First-principles data

## amorphous MoO3 with 4.1 OH/nm² (model of the native oxide on Mo), reaction O-H* + MoCl5 → O-MoCl4* + HCl at a full inhibitor layer of aniline (bound by aniline + OH* → C6H6N* + H2O; 2.7 per nm²), less one molecule per cell,, 1.46 nm² of surface per supercell
r2SCAN+rVV10 results
remark: not checked against measurements; one patch of a glass that a learned potential made; the separated products may be too high
reaction energy from the separated reactants to the separated products: -0.81 eV

## decomposition of adsorbed MoO(NH)Cl to adsorbed MoOCl and NH over the Mo/N-terminated (001) surface of β-Mo2N
r2SCAN+rVV10//rev-vdW-DF2 results
remark: this method puts whole depositions too far uphill
reaction energy at infinite separation of the adsorbed species: -0.40 eV

## HBr* + * → Br* + H* on Mo(111), with * a surface site
r2SCAN+rVV10//rev-vdW-DF2 results
remark: not checked against measurements
reaction energy at infinite separation of the adsorbed species: -2.78 eV

## otherwise H-covered Ge(001)-2×1, reaction SiH3* + H* → SiH2* + H2(g) (elimination from an adsorbed fragment; the group's H leaves with the other site's H) at neighbouring atoms of two dimers in one row (Ge-SiH3 and Ge-H), 2.56 nm² cell
HSE06-D3(BJ)//r2SCAN+rVV10 with a ωB97M-V cluster correction results
remark: not checked against measurements; the path's product lies well above the lowest
ΔE_rxn (separated products): 2.29 eV
energy of reaction to the adsorbed products (desorption not included): 2.21 eV
desorption energy of the gas-phase product: 0.07 eV

## elementary step NH3* → NH2* + H* on N-covered Rh(111) with 6.0 preadsorbed N atoms per nm², slab area 1.01 × 10⁻¹⁴ cm² per cell
rev-vdW-DF2 results
remark: not checked against measurements; the layer rearranges into a lower form than its reference; the layer has a lower arrangement that the search missed
reaction energy at infinite separation of the adsorbed species: 0.75 eV

## Langmuir–Hinshelwood step NiCl2* + H* → NiCl* + HCl* on the Ni-terminated (100) face of δ-Ni2Si (lattice parameters b < a < c)
rev-vdW-DF2 results
remark: this method puts whole depositions too far uphill
reaction energy at infinite separation of the adsorbed species: 0.89 eV

## otherwise H-terminated 4H-SiC(0001) with bilayer steps, reaction Br* + H* → HBr(g) (recombinative desorption) at two neighbouring atoms of a step's edge (C-Br and C-H), slab model with a 2.62 nm² lateral cell
RPBE//r2SCAN+rVV10 results
remark: not checked against measurements
ΔE_rxn (separated products): 2.51 eV

## surface step CH3CH* + O* → CH2CH* + OH* on the (0001) face of ruthenium
optB88-vdW//rev-vdW-DF2 results
remark: not checked against measurements
reaction energy at infinite separation of the adsorbed species: 0.46 eV

## MgCl2 (10-14), ligand transfer Cl* + H(Me2amd) → Me2amd* + HCl (Me2amd = N,N'-dimethylacetamidinate), which hands Me2amd to a top Mg atom (originally bonded to 5 Cl), periodic surface cell, 1.56 nm² in area
HSE06-D3(BJ)//r2SCAN+rVV10 results
remark: not checked against measurements; the product has a lower form
reaction energy from the separated reactants to the separated products: 1.00 eV
desorption energy of the volatile product: 0.56 eV

## the reaction SiF4* → SiF3* + F* on Si-terminated tetragonal MoSi2(112) precovered with 14.5 F per nm², 1.24 nm² cell
RPBE//rev-vdW-DF2 results
remark: not checked against measurements; the surface itself rearranges; the layer rearranges into a lower form than its reference; the layer rearranges into a higher form than its reference, and a lower one may exist; an adsorbed state may be short-lived; the layer has a lower arrangement that the search missed; may include a further rebuilding of the surface
reaction energy at infinite separation of the adsorbed species: 1.93 eV

## hydroxylated wurtzite ZnO(0001) with 5.6 bridging OH/nm², reaction O-H* + SiH3(NiPr2) → O-SiH3* + HNiPr2 (first ligand exchange), slab model with a 1.08 nm² lateral cell
HSE06-D3(BJ)//r2SCAN+rVV10 results
remark: not checked against measurements; the polar slab has an unscreened field
reaction energy from separated reactants to separated products: -0.13 eV
energy change from the separated reactants to the separated products, at the energetically preferred site found: -1.03 eV
reaction energy from separated reactants to adsorbed products, before desorption: -1.30 eV
desorption energy of the gas-phase product: 1.16 eV

## reaction Ta(N(CH3)2)3(NH2)* → Ta(HN(CH3)2)(N(CH3)2)2(NH)* on N-terminated ε-TaN(10-11)
RPBE//rev-vdW-DF2 results
remark: this method puts whole depositions too far uphill
reaction energy at infinite separation of the adsorbed species: -0.40 eV

## silicon (100)-(2×1) with a single hydrogen on each dimer atom, etch step H(g) → H (on the site's own Si), with the surface's Ge-Si (the named bond) parted (the first reaction of H• near the Si-Ge back bond of (*Ge)(*Si)(*SiH)SiH; Ge in place of one of the site's Si neighbours), periodic surface cell, 1.18 nm² in area
rev-vdW-DF2//r2SCAN+rVV10 results
remark: not checked against measurements
reaction energy from the separated reactants to the product: -1.24 eV

## reaction Ni(dmap)* + O* → Ni(CH3N(CH3)CH2C(CH3)O)* + OH* on Ni(111), dmap: 1-dimethylamino-2-propoxide
r2SCAN+rVV10//rev-vdW-DF2 results
remark: this method puts whole depositions too far uphill
reaction energy at infinite separation of the adsorbed species: 0.37 eV

## hydroxylated α-Al2O3(0001) surface (15.3 bridging OH nm⁻²), reaction O-H* + O-AlEt2* → (O)2AlEt* + C2H6 (later ligand exchange; following O-H* + AlEt3 → O-AlEt2* + C2H6; the grafted Al is bonded to one O and one OH of the surface), slab model with a 1.37 nm² lateral cell
ωB97M-V//r2SCAN+rVV10 results
remark: not checked against measurements
ΔE_rxn (separated products): -1.00 eV
energy of reaction to the adsorbed products (desorption not included): -1.30 eV
desorption energy of the gas-phase product: 0.30 eV

## a-Si3N4 surface bearing 4.3 NH2 groups and 4.3 NH groups per nm², reaction N-H* + Hf(OtBu)4 → N-Hf(OtBu)3* + tBuOH (Hf(OtBu)4 = tetrakis(tert-butoxo)hafnium), 2.33 nm² of surface per supercell
rev-vdW-DF2//r2SCAN+rVV10 results
remark: not checked against measurements; its edge-sharing tetrahedra may be unusually reactive; one patch of a glass that a learned potential made; the slab has a lower form
ΔEr for forming the adsorbed products from the non-interacting reactants: -0.96 eV
reaction energy from the separated reactants to the separated products: -0.39 eV
E_des of the gaseous product: 0.57 eV

## elementary step SiClN(C(CH3)(NCH3))(CH3)* → SiCl* + Me-amd* on the silicon-terminated (111) surface of NiSi2, Me-amd: N,N'-dimethylacetamidinate
optB88-vdW//rev-vdW-DF2 results
remark: not checked against measurements
reaction energy at infinite separation of the adsorbed species: 0.14 eV

## CH2CC(a) → CHCC(a) + H(a) on the Si-terminated (10-12) face of TaSi2
rev-vdW-DF2 results
remark: not checked against measurements; the surface itself rearranges
reaction energy at infinite separation of the adsorbed species: -0.18 eV

## amorphous Si2N2O with surface coverages of 1.7 nm⁻² for NH2, 3.4 nm⁻² for OH and 3.4 nm⁻² for NH, reaction Mo(CO)6 → Mo(CO)5* + CO, 1.18 nm² of surface per supercell
ωB97M-V//r2SCAN+rVV10 results
remark: not checked against measurements; its edge-sharing tetrahedra may be unusually reactive; one patch of a glass that a learned potential made; the slab has a lower form
ΔEr for forming the adsorbed products from the non-interacting reactants: -0.01 eV
reaction energy from the separated reactants to the separated products: 0.16 eV
E_des of the gaseous product: 0.17 eV

## amorphous Ta2O5 with 4.7 OH per nm², reaction HfCp(OMe)3 → Hf(C5H5)(OMe)2* + OMe* (HfCp(OMe)3 = (cyclopentadienyl)trimethoxohafnium), 1.27 nm² cell
rev-vdW-DF2//r2SCAN+rVV10 results
remark: not checked against measurements; one patch of a glass that a learned potential made; the slab has a lower form
reaction energy with the products still adsorbed and the surface annealed, referenced to the separated reactants: -1.92 eV

## model native oxide of Cu: Cu2O(100), bridging OH coverage 5.6 per nm², reaction O-H* + Mo(NtBu)2(NMe2)2 → O-Mo(NtBu)2(NMe2)* + HNMe2 (Mo(NtBu)2(NMe2)2 = bis(tert-butylimido)bis(dimethylamido)molybdenum), 1.43 nm² of surface per supercell
HSE06-D3(BJ)//r2SCAN+rVV10 results
remark: not checked against measurements
ΔEr for forming the adsorbed products from the non-interacting reactants: -2.05 eV
reaction energy from the separated reactants to the separated products: -1.76 eV
E_des of the gaseous product: 0.29 eV

## a-TiO2 with a surface OH coverage of 4.1 per nm², reaction O-H* + Ru(EtCp)2 → O-Ru(EtCp)* + EtCpH (Ru(EtCp)2 = bis(ethylcyclopentadienyl)ruthenium) at a full inhibitor layer of butanethiol (bound by BuSH + OH* → C4H9S* + H2O; 2.7 per nm²), 1.46 nm² of surface per supercell
r2SCAN+rVV10 results
remark: not checked against measurements; one patch of a glass that a learned potential made
ΔEr for forming the adsorbed products from the non-interacting reactants: 0.72 eV

## W(110) (clean surface), reaction [I]* + Hf(NMe2)4 → NMe2* + [I]Hf(NMe2)3 (Hf(NMe2)4 = tetrakis(dimethylamido)hafnium) at a full inhibitor layer of iodoethane (bound by EtI → C2H4* + I* + ½ H2; 2.7 per nm²), 1.48 nm² of surface per supercell
optB88-vdW//r2SCAN+rVV10 results
remark: not checked against measurements
ΔEr for forming the adsorbed products from the non-interacting reactants: -0.39 eV

## amorphous HfO2 with 6.7 OH per nm², reaction O-H* + Ru(dmpd)2 → O-Ru(dmpd)* + Hdmpd (Ru(dmpd)2 = bis(2,4-dimethylpentadienyl)ruthenium), 1.19 nm² cell
optB88-vdW//r2SCAN+rVV10 results
remark: not checked against measurements; one patch of a glass that a learned potential made
ΔEr for forming the adsorbed products from the non-interacting reactants: -0.67 eV
reaction energy from the separated reactants to the separated products: 0.16 eV
E_des of the gaseous product: 0.83 eV

## methylated amorphous SiO2 with 2.8 Si-CH3/nm² and 1.4 OH/nm² (model of SiOCH), reaction PH3 → PH2* + H* (with the H going to the surface's O, opening one of the surface's Si-O bonds), 1.45 nm² of surface per supercell
HSE06-D3(BJ)//r2SCAN+rVV10 results
remark: not checked against measurements; one patch of a glass that a learned potential made; the slab may have a lower form
ΔEr for forming the adsorbed products from the non-interacting reactants: 1.26 eV

## reaction Ni(CH2CHCH2)(Cp)* → Ni(CH2CHCH2)* + (Cp)* on Al/Ni-terminated NiAl(110)
optB88-vdW//rev-vdW-DF2 results
remark: this method puts whole depositions too far uphill
reaction energy at infinite separation of the adsorbed species: -0.70 eV

## TiSi(210) surface reaction SiHCl2* → SiHCl* + Cl* (Si-terminated slab, cell edges b < c < a)
optB88-vdW//rev-vdW-DF2 results
remark: not checked against measurements
reaction energy at infinite separation of the adsorbed species: -0.08 eV

## scission of surface-bound Al(C2H5)3 into surface-bound Al(C2H5)2 and C2H5 on the Al/Sc termination of Al3Sc(111)
rev-vdW-DF2 results
remark: this method puts whole depositions too far uphill
reaction energy at infinite separation of the adsorbed species: -0.34 eV

## otherwise uncovered (10-10) surface of GaN, reaction H* + H* → H2(g) (recombinative desorption) at two bonded surface atoms (Al-H and N-H), slab model with a 1.32 nm² lateral cell
RPBE//r2SCAN+rVV10 results
remark: not checked against measurements
ΔE_rxn (separated products): 1.42 eV
energy of reaction to the adsorbed products (desorption not included): 1.38 eV
desorption energy of the gas-phase product: 0.04 eV

## hydroxylated m-ZrO2(-111) with 4.5 × 10¹⁴ bridging OH/cm², reaction C4H12NSi* + H2 → C4H13NSi + H* at a full inhibitor layer of bis(dimethylamino)dimethylsilane (bound by SiMe2(NMe2)2 + H* → SiC4H12N* + C2H7N; 2.3 per nm²), 1.33 nm² of surface per supercell
HSE06-D3(BJ)//r2SCAN+rVV10 results
remark: r2SCAN+rVV10 missed its lab check on layers' densities and losses
reaction energy from the separated reactants to the separated products: 2.30 eV

## clean rutile SnO2(110) surface, etch step HF(g) → F (on 1 Sn) + H (on 1 O) (HF splitting its H-F bond, starting over Sn and O), periodic surface cell, 1.29 nm² in area
r2SCAN+rVV10 results
remark: not checked against measurements; sensitive to the slab's thickness
reaction energy from the separated reactants to the product: -2.30 eV

## reaction Zr(N(CH3)2)2* → Zr(N(CH3)2)* + N(CH3)2* on Si-terminated ZrSi2(021) (axes c < a < b)
r2SCAN+rVV10//rev-vdW-DF2 results
remark: this method puts whole depositions too far uphill
reaction energy at infinite separation of the adsorbed species: -0.46 eV